compound  symmetry  case  method  electron mobility μn in the solar cell [cm² V⁻¹ s⁻¹]  hole mobility in the cell [cm² V⁻¹ s⁻¹]
LiPbCl3  R3c  -  AMSET (on r²SCAN's bands)  1.6  0.9
Ba3WN4  Pbca  -  AMSET (on r²SCAN's bands)  8.6  0.4
YGa3S6  R-3  -  AMSET (on r²SCAN's bands)  37.7  23.8
ordered CuIn0.5Ga0.5S2  I-42m  -  AMSET (on r²SCAN's bands)  605.7  46.2
CdAlSbS  Pca2_1  light: sun, lifetime: 1, gap: G0W0, bands: semilocal  AMSET (on r²SCAN's bands)  487.3  62.3
ordered Ga0.75Al0.25Se  P6_3mc  light: 405, lifetime: 1, gap: G0W0, bands: semilocal  AMSET (on r²SCAN's bands)  91.2  77.4
MgHg2Se3  Imm2  -  AMSET (on r²SCAN+U's bands)  555.9  15.1
InGaSeS2  Cmc21  -  AMSET (on r²SCAN's bands)  187.6  15.8
Na2PdS2  Cmc2_1  -  AMSET (on r²SCAN's bands)  16.9  4.4
Rb2Ge2S5  C2/c  -  AMSET (on r²SCAN's bands)  5.3  0.8
ordered Mg0.5Hg0.5Te  Pmn2_1  -  AMSET (on r²SCAN's bands)  294.3  29.8
Sr2CdAs2  Cmc21  -  AMSET (on r²SCAN's bands)  241.2  54.9
PrEr3S6  P2_1/m  -  AMSET (on r²SCAN's bands)  26.3  24.4
Li2Mo3S4  P1  light: 405, lifetime: 1, gap: G0W0, bands: semilocal  AMSET (on r²SCAN's bands)  33.7  12.8
PtSnS  P213  -  AMSET (on r²SCAN's bands)  30.6  237.2
ordered GaSb0.25As0.75  P-43m  -  AMSET (on r²SCAN's bands)  11874  393.2
BaZnOSe  Cmcm  light: lamp, lifetime: 1, gap: HSE06, bands: semilocal  AMSET (on r²SCAN's bands)  35.2  14.2
ZnAl4As4Se  Pmn2_1  light: lamp, lifetime: 1, gap: HSE06, bands: semilocal  AMSET (on r²SCAN's bands)  237.0  101.7
ZB indium phosphide  -  -  AMSET (on r²SCAN's bands)  3061.5  133.5
kesterite Ag2ZnSnTe4  -  light: sun, lifetime: 1, gap: HSE06, bands: hse06  AMSET (on HSE06's bands)  1723.2  173.8
GaAsSe  Pnma  light: 638, lifetime: 1, gap: G0W0, bands: semilocal  AMSET (on r²SCAN's bands)  287.9  70.3
ordered BeSn0.5Ge0.5As2  I-4  -  AMSET (on r²SCAN's bands)  419.8  485.5
Bi2HgO5  Pbca  -  AMSET (on r²SCAN's bands)  45.4  1.5
CuGa3As2Se2  P-4m2  -  AMSET (on r²SCAN's bands)  4436.2  119.1
LaBi3S6  P21/m  -  AMSET (on r²SCAN's bands)  13.2  8.8
antifluorite Mg2Ge  Fm-3m  -  AMSET (on r²SCAN's bands)  320.7  132.9
zirconium trisulfide (ZrS3)  P2_1/m  -  AMSET (on r²SCAN's bands)  47.3  39.8
Hg2BeTe3  Cmc21  -  AMSET (on r²SCAN's bands)  765.4  80.1
CdBe2Se3  Fdd2  -  AMSET (on r²SCAN's bands)  175.6  50.9
cadmium diarsenide (CdAs2)  I4_122  -  AMSET (on r²SCAN's bands)  272.7  58.5
RbLiMgS2  I-4m2  -  AMSET (on r²SCAN's bands)  27.0  2.3
Ti2SnO6  Pbcn  light: sun, lifetime: 1, gap: HSE06, bands: semilocal  AMSET (on r²SCAN+U's bands)  18.3  13.9